{"formula": "t-ZrO2:Ba (P42/nmc) with 3.12% Ba on the cation sublattice and 1.56% charge-compensating V_O on the O sublattice", "case": "coherent with the (111) plane of the polar phase at +3% biaxial strain, in its own most stable orientation, one SQS supercell (Zr31BaO63)", "xc": "r2SCAN+rVV10", "remark": "the tetragonal cell is distorted, and is tetragonal only on average", "effective coordination number of barium": 7.5, "mean bond length around Ba [Å]": 2.626, "effective coordination number of zirconium": 6.3, "mean bond length around Zr [Å]": 2.143, "effective coordination number of oxygen": 3.2, "mean bond length around O [Å]": 2.148}
{"formula": "Sr-site-substituted SrTiO3 in the perovskite structure (4 Ba per 8 f.u.)", "case": "one quasi-random cell, (110) film at +2% biaxial strain, space group Cc", "xc": "r2SCAN+rVV10", "remark": "not checked against measurements; for one orientation of the dopants", "Ba effective coordination number": 11.8, "max. Ba displacement from ideal site [Å]": 0.11, "mean bond distance around Ti [Å]": 1.948, "shortest Ti bond length [Å]": 1.858, "Ti effective coordination number": 5.2, "max. Ti displacement from ideal site [Å]": 0.21}
{"formula": "Ba-substituted polar orthorhombic HfO2 with Ba on 3.12% of cation sites and 1.56% of the O sites vacant to compensate it", "case": "(001) growth plane, 0% biaxial strain, disorder represented by a single quasi-random Hf31BaO63 supercell", "xc": "r2SCAN+rVV10", "effective coordination number of barium": 6.9, "mean bond length around Ba [Å]": 2.589, "effective coordination number of hafnium": 6.7, "mean bond length around Hf [Å]": 2.129, "effective coordination number of oxygen": 3.3, "mean bond length around O [Å]": 2.129}
{"formula": "t-Hf0.5Zr0.5O2:Ba (P42/nmc) with 3.12% Ba on the cation sublattice and 1.56% charge-compensating V_O on the O sublattice", "case": "coherent with the (111) plane of the polar phase at -2% biaxial strain, in its own most stable orientation, one SQS supercell (Zr16Hf15BaO63)", "xc": "r2SCAN+rVV10", "remark": "the tetragonal cell is distorted, and is tetragonal only on average", "effective coordination number of barium": 8.1, "mean bond length around Ba [Å]": 2.616, "effective coordination number of hafnium": 6.6, "mean bond length around Hf [Å]": 2.128, "effective coordination number of zirconium": 6.5, "mean bond length around Zr [Å]": 2.136}